delafossite CuInO$_{2}$, Se incorporated on the O sublattice (SeO), sublattice concentration 1/14 / DFT (LDA) (remark: doubtful: it includes the strain energy of another functional's geometry) / energy of substitution 3.49 eV
orthorhombic Rb$_{2}$GeAs$_{2}$ (Ibam, orthorhombic), S incorporated on the As sublattice (SAs), sublattice concentration 1/12 / PET-OMat-S (machine-learned potential) (remark: doubtful: this method may have relaxed the cell to another structure than the given one) / energy of substitution -0.77 eV
two-layer pseudowollastonite (CaSiO3) (C2/c), Sn substituting for Si (site 1 of 2), 1 in 6 / DFT-PBEsol / energy of substitution 5.40 eV
PtAu2Zn (P4/mmm), In substituting for Au, 1 in 16 / SCAN+rVV10 (remark: doubtful: it includes the strain energy of another functional's geometry) / energy of substitution -0.47 eV
Zr5Ge3 (P63/mcm), Hf substituting for Zr (15-fold site), 1 in 20 / DFT-PBEsol / energy of substitution 0.22 eV
TaNbC2 (P-3m1), Cl substituting for C (next to 4 Nb and 1 Ta), 1 in 16 / SevenNet-l3i5 (machine-learned potential) / energy of substitution 1.16 eV
TiCo4Pt (F-43m), Ir substituting for Co, 1 in 16 / DFT-PBEsol / energy of substitution 0.32 eV
tetragonal PtS (P4$_{2}$/m, tetragonal), I incorporated on the S sublattice (IS), sublattice concentration 1/16 / DFT-HSE06 / energy of substitution 2.64 eV
monoclinic Ti$_{2}$IrGe$_{2}$ (C2/m, monoclinic), Sb incorporated on the Ge sublattice (SbGe) (4-fold site), sublattice concentration 1/12 / optB88-vdW (remark: doubtful: it includes the strain energy of another functional's geometry) / energy of substitution 1.30 eV
Ba2SrTi3O9 (Cm), Ca substituting for Ba, 1 in 4 / optB88-vdW (remark: doubtful: it includes the strain energy of another functional's geometry) / energy of substitution 0.29 eV
SrLa2SnO6 (R-3), K substituting for Sr, 1 in 4 / MACE-MPA-0 (machine-learned potential) / energy of substitution 3.00 eV
tetragonal BaCrS$_{2}$ (P4/nmm, tetragonal), Fe incorporated on the Cr sublattice (FeCr), sublattice concentration 1/8 / DFT-r2SCAN / energy of substitution 0.76 eV
monoclinic YSc$_{2}$CBi (P2/m, monoclinic), Sb incorporated on the Bi sublattice (SbBi), sublattice concentration 1/6 / PET-MAD-S 1.6 (machine-learned potential) / energy of substitution -0.66 eV
rhombohedral perovskite KNbO$_{3}$, Se incorporated on the O sublattice (SeO), sublattice concentration 1/21 / DFT-HSE06 (remark: doubtful: it includes the strain energy of another functional's geometry) / energy of substitution 4.38 eV
orthorhombic Ca$_{2}$Ni$_{3}$GaSi$_{4}$ (C222, orthorhombic), Co incorporated on the Ni sublattice (CoNi) (4-fold site), sublattice concentration 1/9 / mBEEF (remark: doubtful: it includes the strain energy of another functional's geometry) / energy of substitution 0.57 eV
hexagonal PdPtSn (P$\bar{6}$2m, hexagonal), Zn incorporated on the Sn sublattice (ZnSn) (next to 6 Pd and 3 Pt), sublattice concentration 1/9 / SevenNet-l3i5 (machine-learned potential) (remark: doubtful: it relaxed to a cell whose proportions differ from the given one's by over 8%) / energy of substitution 0.16 eV
tetragonal MgMo$_{2}$Si$_{2}$ (P4/mbm, tetragonal), Ta incorporated on the Mo sublattice (TaMo), sublattice concentration 1/12 / DFT (LDA) (remark: doubtful: it includes the strain energy of another functional's geometry) / energy of substitution 0.00 eV
Y2ZrO5 (C2/c), N substituting for O (site 3 of 3), 1 in 20 / DFT-HSE06 / energy of substitution 5.46 eV
stannite Cu2ZnSiTe4 (I-42m), Fe substituting for Si, 1 in 4 / PET-OMat-S (machine-learned potential) / energy of substitution 0.69 eV
orthorhombic Ti$_{2}$WCuAl$_{8}$ (Amm2, orthorhombic), Fe incorporated on the Al sublattice (FeAl) (next to 8 Al, 1 Cu, 2 Ti and 1 W), sublattice concentration 1/24 / DFT-PBEsol / energy of substitution -0.07 eV
cubic Mg$_{8}$SiSn$_{3}$ (Pm$\bar{3}$m, cubic), Bi incorporated on the Sn sublattice (BiSn), sublattice concentration 1/6 / r²SCAN+SOC (remark: doubtful) / energy of substitution 0.29 eV
tetragonal Rh$_{5}$AuIn$_{4}$ (P4/mmm, tetragonal), Ag incorporated on the Rh sublattice (AgRh) (next to 8 In and 6 Rh), sublattice concentration 1/20 / DFT-PBEsol / energy of substitution 1.07 eV
monoclinic HgZn$_{5}$S$_{3}$Se$_{3}$ (Pm, monoclinic), Cl incorporated on the S sublattice (ClS) (next to 2 Hg and 2 Zn), sublattice concentration 1/6 / DFT-r2SCAN / energy of substitution 0.83 eV
monoclinic La$_{6}$Sb$_{5}$Se (C2/m, monoclinic), Y incorporated on the La sublattice (YLa) (site 1 of 2), sublattice concentration 1/18 / DFT-r2SCAN / energy of substitution 0.40 eV
SrNi2Ga9 (P6/mmm), Pb substituting for Ga (2-fold site), 1 in 18 / DFT-HSE06 (remark: doubtful: the cell's symmetry or starting geometry may have kept it from a lower structure) / energy of substitution 1.60 eV
stannite-type Cu$_{2}$ZnSnS$_{4}$, Bi incorporated on the Cu sublattice (BiCu), sublattice concentration 1/10 / PET-OMat-S+D3(BJ) (machine-learned potential) / energy of substitution 2.29 eV
monoclinic Nb$_{2}$CoSi$_{2}$ (C2/m, monoclinic), Fe incorporated on the Co sublattice (FeCo), sublattice concentration 1/6 / DFT-PBEsol / energy of substitution 0.29 eV
tetragonal CuHg$_{2}$GaTe$_{4}$ (I$\bar{4}$2m, tetragonal), Sb incorporated on the Te sublattice (SbTe), sublattice concentration 1/16 / r²SCAN+D3(BJ)+SOC (remark: doubtful: it includes the strain energy of another functional's geometry) / energy of substitution 0.69 eV
monoclinic InAl$_{5}$As$_{5}$Sb (Pm, monoclinic), Si incorporated on the As sublattice (SiAs) (site 2 of 5), sublattice concentration 1/20 / DFT-r2SCAN / energy of substitution 1.96 eV
ZrTi3C2 (P-3m1), P substituting for C (next to 6 Ti), 1 in 12 / r²SCAN+D3(BJ)-ATM / energy of substitution -0.09 eV
tetragonal Y$_{4}$Ag$_{3}$Zn (P4/mmm, tetragonal), Au incorporated on the Zn sublattice (AuZn), sublattice concentration 1/4 / SevenNet-l3i5 (machine-learned potential) / energy of substitution -1.04 eV
orthorhombic WMoS$_{2}$Se$_{2}$ (Pmn2$_{1}$, orthorhombic), Nb incorporated on the W sublattice (NbW), sublattice concentration 1/4 / SCAN+rVV10 (remark: doubtful: it includes the strain energy of another functional's geometry) / energy of substitution -1.05 eV